Calculated properties

According to DFT-r2SCAN, F replacing O adjacent to P replacing Si in disilicon dinitride oxide (Cmc21) (most stable geometry for each charge state) (remark: not checked against measurements) has a V_rel (q = -2, EF = VBM) of 21.1 Å3, a relaxation volume of the defect with charge -2, electron chemical potential at the CBM of -0.2 Å3, a change in formation energy per unit tensile biaxial strain in the (001) plane for charge state -2 with the Fermi level at the valence band maximum of -273 meV/% and a dE^f/dε under [100] uniaxial tension, charge state -2, EF = EV of -99 meV/%.

At the DFT-r2SCAN level, C replacing O adjacent to the K interstitial in α-quartz silica (most stable geometry for each charge state) (remark: depends on the cell's size; not checked against measurements) shows a V_rel (q = +1, EF = VBM) of 40.8 Å3 and a relaxation volume of the defect with charge +1, electron chemical potential at the CBM of 55.7 Å3.

At the DFT-r2SCAN level, S on O's site in alpha-quartz GeO2 (P3121) (in its lowest form at each charge) (remark: not checked against measurements) shows a relaxation volume ΔV_rel of the 0 charge state of 18.4 Å3, a strain derivative of the formation energy in charge state 0 under tensile biaxial strain in the (001) plane of -65 meV/%, a dE_f/dε for uniaxial stress ∥ [100] (ε > 0 in tension, q = 0, min. over orientations) of -50 meV/% and a dE_f/dε for uniaxial stress ∥ [100] (ε > 0 in tension, q = 0, max. over orientations) of -8 meV/%.

At the DFT-HSE06 level, Be replacing Ga adjacent to the Li interstitial in beta-gallium oxide (C2/m) (most stable geometry for each charge state) (remark: not checked against measurements) shows a relaxation volume ΔV_rel of the 0 charge state of 0.9 Å3, a strain derivative of the formation energy in charge state 0 under tensile biaxial strain in the (001) plane of 7 meV/% and a dE_f/dε (uniaxial stress ∥ [100], tensile ε > 0, q = 0) of -88 meV/%.

According to DD-r2SCAN, Cu on Ga's site in zinc-blende GaSb (F-43m) (in its lowest form at each charge) (remark: not checked against measurements) has a V_rel (q = -1, EF = VBM) of -8.8 Å3, a relaxation volume of the defect with charge -1, electron chemical potential at the CBM of -32.1 Å3, a change in formation energy per unit tensile biaxial strain in the (001) plane for charge state -1 with the Fermi level at the valence band maximum of 35 meV/%, a lowest slope of formation energy vs. tensile strain among defect orientations, uniaxial stress along [110], charge -1, Fermi level at the valence band maximum of -5 meV/% and a formation energy change per unit tensile strain under [110] uniaxial stress, highest value over orientations, q = -1, EF at the valence band maximum of 39 meV/%.

According to DFT-r2SCAN, F on O's site next to Ti on Hf's site in HfSiO4 (I41/amd) (in its lowest form at each charge) (remark: not checked against measurements) has a V_rel (q = -1, EF = VBM) of 5.4 Å3 and a relaxation volume of the defect with charge -1, electron chemical potential at the CBM of 1.5 Å3.

At the DFT-HSE06 level, N on O's site next to Sc on Hf's site in monoclinic HfO2 (P21/c) (in its lowest form at each charge) (remark: not checked against measurements) shows a V_rel (q = +1, EF = VBM) of 1.6 Å3 and a relaxation volume of the defect with charge +1, electron chemical potential at the CBM of 1.6 Å3.

At the DFT-r2SCAN level, F replacing O adjacent to La replacing Al in α-alumina (R-3c) (most stable geometry for each charge state) (remark: not checked against measurements) shows a V_rel (q = -1, EF = VBM) of 22.1 Å3, a relaxation volume of the defect with charge -1, electron chemical potential at the CBM of 14.2 Å3, a change in formation energy per unit tensile biaxial strain in the (001) plane for charge state -1 with the Fermi level at the valence band maximum of -845 meV/%, a lowest slope of formation energy vs. tensile strain among defect orientations, uniaxial stress along [100], charge -1, Fermi level at the valence band maximum of -310 meV/% and a formation energy change per unit tensile strain under [100] uniaxial stress, highest value over orientations, q = -1, EF at the valence band maximum of -286 meV/%.

According to DFT-HSE06, N on O's site next to N on O's site in MgO (Fm-3m) (in its lowest form at each charge) (remark: not checked against measurements) has a V_rel (q = +2, EF = VBM) of 14.5 Å3 and a relaxation volume of the defect with charge +2, electron chemical potential at the CBM of 35.1 Å3.

At the DD-r2SCAN level, Mn on Ga's site next to Si on Ga's site in wurtzite GaN (P63mc) (in its lowest form at each charge) (remark: not checked against measurements) shows a V_rel (q = +1, EF = VBM) of -3.4 Å3, a relaxation volume of the defect with charge +1, electron chemical potential at the CBM of 2.7 Å3, a change in formation energy per unit tensile biaxial strain in the (001) plane for charge state +1 with the Fermi level at the valence band maximum of 10 meV/%, a lowest slope of formation energy vs. tensile strain among defect orientations, uniaxial stress along [100], charge +1, Fermi level at the valence band maximum of -21 meV/% and a formation energy change per unit tensile strain under [100] uniaxial stress, highest value over orientations, q = +1, EF at the valence band maximum of 15 meV/%.

At the DFT-HSE06 level, Ca on Y's site next to N on O's site in cubic Y2O3 (Ia-3) (in its lowest form at each charge) (remark: not checked against measurements) shows a V_rel (q = -1, EF = VBM) of 6.5 Å3 and a relaxation volume of the defect with charge -1, electron chemical potential at the CBM of 1.9 Å3.

According to r2SCAN (VASP), Sb_B at the (111) CTB in boron phosphide (F-43m) (ortho-twin, in the 0 charge state) has a relaxation volume Ω_rel in the bulk-like region distant from the fault of 21.0 Å3.